DFT results

According to the study of a defect (r2SCAN, against HSE06's band edges), Cd on In's site in NaAgScInO4 (P21/m) has a ΔH_f of the defect at E_F = E_VBM + E_g/2 in its most favorable growth limit of 0.08 eV.
At the the study of a defect (r2SCAN+rVV10, against HSE06's band edges) level, a hydrogen interstitial in CuAlP2Se6 (R3) shows a ΔH_f of the defect at E_F = E_VBM + E_g/2 in its most favorable growth limit of 1.47 eV.
According to the study of a defect (r2SCAN+rVV10, against HSE06's band edges), interstitial H in NbTeSeI2 (C2/m) has a ΔH_f of the defect at E_F = E_VBM + E_g/2 in its most favorable growth limit of 1.65 eV.
At the the study of a defect (r2SCAN, against HSE06's band edges) level, a hydrogen interstitial in B2AsP (P-4m2) shows a ΔH_f of the defect at E_F = E_VBM + E_g/2 in its most favorable growth limit of 3.00 eV.
At the the study of a defect (r2SCAN, against HSE06's band edges, with one trapped carrier's self-interaction removed) level, a nitrogen substitutional on oxygen in Cs4Rb2MgV2PoO8 (P-3m1) shows a ΔH_f of the defect at E_F = E_VBM + E_g/2 in its most favorable growth limit of 1.27 eV.
At the the study of a defect (r2SCAN, against HSE06's band edges) level, a hydrogen interstitial in BeCN2 (Cmc21) shows a ΔH_f of the defect at E_F = E_VBM + E_g/2 in its most favorable growth limit of 0.53 eV.
According to the study of a defect (r2SCAN, against HSE06's band edges), a silver interstitial in calcium-ferrite-type CaGa2O4 has a ΔH_f of the defect at E_F = E_VBM + E_g/2 in its most favorable growth limit of 6.12 eV and a mid-gap formation enthalpy ΔH_f of the Ag interstitial (Δμ_Ag = 0 relative to the element) of 6.12 eV.
At the the study of a defect (r2SCAN+rVV10, against HSE06's band edges, with one trapped carrier's self-interaction removed) level, a sulfur substitutional on chlorine in Si2PNCl2 (P3) shows a ΔH_f of the defect at E_F = E_VBM + E_g/2 in its most favorable growth limit of 0.71 eV.
At the the study of a defect (r2SCAN+rVV10, against HSE06's band edges) level, a hydrogen interstitial in Cd3W4Se8Cl6 (P312) shows a ΔH_f of the defect at E_F = E_VBM + E_g/2 in its most favorable growth limit of 1.71 eV.
At the the study of a defect (r2SCAN, against HSE06's band edges, with one trapped carrier's self-interaction removed) level, a rubidium substitutional on strontium in rock salt SrTe (Fm-3m) shows a ΔH_f of the defect at E_F = E_VBM + E_g/2 in its most favorable growth limit of 0.17 eV.
According to the study of a defect (r2SCAN+rVV10, against HSE06's band edges), interstitial H in irarsite (IrAsS) (P213) has a ΔH_f of the defect at E_F = E_VBM + E_g/2 in its most favorable growth limit of 1.85 eV.
At the the study of a defect (r2SCAN+rVV10, against HSE06's band edges) level, interstitial H in W3SeS5 (Cc) shows a ΔH_f of the defect at E_F = E_VBM + E_g/2 in its most favorable growth limit of 2.16 eV.
At the the study of a defect (r2SCAN+rVV10, against HSE06's band edges, with one trapped carrier's self-interaction removed) level, La on Ca's site in CaPbCdF6 (P3m1) shows a ΔH_f of the defect at E_F = E_VBM + E_g/2 in its most favorable growth limit of -0.57 eV.
At the the study of a defect (r2SCAN, against HSE06's band edges) level, a potassium interstitial in Ga2Al4O9 (C2/m) shows a ΔH_f of the defect at E_F = E_VBM + E_g/2 in its most favorable growth limit of 7.25 eV.
According to the study of a defect (r2SCAN+rVV10, against HSE06's band edges), interstitial H in LiIn2AlSb2Te2 (P-421m) has a ΔH_f of the defect at E_F = E_VBM + E_g/2 in its most favorable growth limit of 1.71 eV.
According to the study of a defect (r2SCAN+rVV10, against HSE06's band edges), a tellurium substitutional on iodine in LiHgI3 (I-4) has a ΔH_f of the defect at E_F = E_VBM + E_g/2 in its most favorable growth limit of 0.90 eV.
According to the study of a defect (r2SCAN, against HSE06's band edges), an arsenic substitutional on selenium in CsDyMgSe3 (Cmcm) has a ΔH_f of the defect at E_F = E_VBM + E_g/2 in its most favorable growth limit of 0.79 eV.
At the the study of a defect (r2SCAN+rVV10, against HSE06's band edges) level, interstitial H in Zn3BeTe4 (P3m1) shows a ΔH_f of the defect at E_F = E_VBM + E_g/2 in its most favorable growth limit of 0.91 eV.
According to the study of a defect (r2SCAN, against HSE06's band edges), a nickel substitutional on copper in chalcopyrite CuBSe2 has a ΔH_f of the defect at E_F = E_VBM + E_g/2 in its most favorable growth limit of 0.71 eV.
At the the study of a defect (r2SCAN, against HSE06's band edges) level, a hydrogen interstitial in famatinite-type In0.25Ga0.75P (I-42m) shows a ΔH_f of the defect at E_F = E_VBM + E_g/2 in its most favorable growth limit of 2.19 eV.
According to the study of a defect (r2SCAN, against HSE06's band edges), a phosphorus substitutional on germanium in Ba4Ga8Ge15 (I-42m) has a ΔH_f of the defect at E_F = E_VBM + E_g/2 in its most favorable growth limit of 0.08 eV.
According to the study of a defect (r2SCAN+rVV10, against HSE06's band edges, with one trapped carrier's self-interaction removed), a tellurium substitutional on iodine in Li2AgI3 (C2/m) has a ΔH_f of the defect at E_F = E_VBM + E_g/2 in its most favorable growth limit of 0.57 eV.
According to the study of a defect (r2SCAN+rVV10, against HSE06's band edges), Pb on Bi's site in Bi4Sb3Br21 (R3) has a ΔH_f of the defect at E_F = E_VBM + E_g/2 in its most favorable growth limit of 0.02 eV.
According to the study of a defect (r2SCAN+rVV10, against HSE06's band edges, with one trapped carrier's self-interaction removed), a phosphorus substitutional on tellurium in Mg2CdBe2Te5 (Cc) has a ΔH_f of the defect at E_F = E_VBM + E_g/2 in its most favorable growth limit of 0.34 eV.
According to the study of a defect (r2SCAN+rVV10, against HSE06's band edges), a hydrogen interstitial in chalcopyrite LiInTe2 has a ΔH_f of the defect at E_F = E_VBM + E_g/2 in its most favorable growth limit of 1.92 eV.
At the the study of a defect (r2SCAN, against HSE06's band edges, with one trapped carrier's self-interaction removed) level, a potassium substitutional on barium in Ba2GaSbO6 (Fm-3m) shows a ΔH_f of the defect at E_F = E_VBM + E_g/2 in its most favorable growth limit of 1.65 eV.
According to the study of a defect (r2SCAN, against HSE06's band edges), a hydrogen interstitial in Cu2ZnSiSe4 (P-421m) has a ΔH_f of the defect at E_F = E_VBM + E_g/2 in its most favorable growth limit of 1.66 eV.
At the the study of a defect (r2SCAN, against HSE06's band edges, with one trapped carrier's self-interaction removed) level, a calcium substitutional on lanthanum in La2MgTe3Se (Pnma) shows a ΔH_f of the defect at E_F = E_VBM + E_g/2 in its most favorable growth limit of 0.27 eV.
According to the study of a defect (r2SCAN+rVV10, against HSE06's band edges, with one trapped carrier's self-interaction removed), a zinc substitutional on aluminum in CsAlTe2 (C2/c) has a ΔH_f of the defect at E_F = E_VBM + E_g/2 in its most favorable growth limit of -0.08 eV.
At the the study of a defect (r2SCAN, against HSE06's band edges) level, a silicon substitutional on phosphorus in BaP10 (Cmc21) shows a ΔH_f of the defect at E_F = E_VBM + E_g/2 in its most favorable growth limit of 1.29 eV.
At the the study of a defect (r2SCAN, against HSE06's band edges) level, interstitial H in Ba2P7Br (P21/m) shows a ΔH_f of the defect at E_F = E_VBM + E_g/2 in its most favorable growth limit of 1.32 eV and a defect formation energy of interstitial hydrogen in the +1 charge state for E_F at the top of the valence band of 0.17 eV.
At the the study of a defect (r2SCAN, against HSE06's band edges, with one trapped carrier's self-interaction removed) level, a phosphorus substitutional on sulfur in Cs2AgVS4 (Fddd) shows a ΔH_f of the defect at E_F = E_VBM + E_g/2 in its most favorable growth limit of 1.68 eV.